First-principles data

Within hybrid DFT (HSE06), a Sc_Ge center (site 1 of 2) in orthorhombic GeSe2 in Fdd2, #43 (1 in 12) (remark: doubtful) is found to have a total spin moment ms of the cell of 1 Bohr magnetons.
Within DFT (PBEsol), a neutral N vacancy in Ga3BNP3 in Amm2 (48-atom cell, from the pure elements) is found to have a formation energy of 2.03 eV.
Within DFT (PBEsol), SiO2 in P1 is found to have an a-axis length of 4.930 Å, a unit cell dimension b of 7.100 Å and a lattice parameter c of 7.108 Å.
Within hybrid DFT (HSE06), a neutral O_i center in orthorhombic V4Cr3Ru in Pmmm, #47 (32-atom cell) is found to have a near-Fermi-level density of states (DOS, window half-width ≈ 0.4 eV) of 0.446 states/eV per atom.
Au substituting for Cu (4-fold site) in MgCu5O8 in I-4m2 (1 in 10) was studied in DFT (r2SCAN) (remark: not the ground state), where its largest single-site spin moment (m_max) equals 0.955 Bohr magnetons.
A two-dimensional crystal of Hf3S3Se2Te was studied in DFT (PBEsol), where its work function φ equals 5.06 eV.
the orthorhombic CdHg2STe2(010) surface in Cmc21, #36 (7.7 Å film) was studied in DFT (PBEsol), where its conduction band minimum below the vacuum level equals 4.29 eV.
Within MGGAC, a Si_Ga center in trigonal GaAl5As2Sb4 in P3m1, #156 (1 in 4) is found to have a calculated maximum gap around the Fermi energy of 1.104 eV and a calculated gap between the highest occupied and lowest unoccupied levels of 0.000 eV.
Within r2SCAN+D3(BJ)-ATM, a Lu_Ba center in monoclinic Ba2LaNbO6 in C2/m, #12 (1 in 6) is found to have a calculated gap between the highest occupied and lowest unoccupied levels of 0.000 eV.
Within DFT (r2SCAN), tetragonal BaSr4Au2O8 in I4/mmm, #139 is found to have a hole eff. mass (directional harmonic avg.) of 1.532 m₀ and a formation energy referenced to the I4/mmm phases of Ba5Au2O8 and Sr5Au2O8 of -7.266 meV per atom.
Within r2SCAN+SOC, rhombohedral Ta7Ir6 in R-3m, #166 is found to have a near-Fermi-level density of states (DOS, window half-width ≈ 0.4 eV) of 0.751 states/eV per atom.
Ag substituting for Pd (site 1 of 7) in Pd14ZnAs in Amm2 (1 in 28) was studied in DFT (r2SCAN), where its a-axis length equals 8.931 Å, its unit cell dimension b equals 5.786 Å, its lattice parameter c equals 9.275 Å, its average bond length at the dopant site (12 nearest neighbors) equals 2.828 Å and its ΔV_atom/V_atom equals 0.453 %.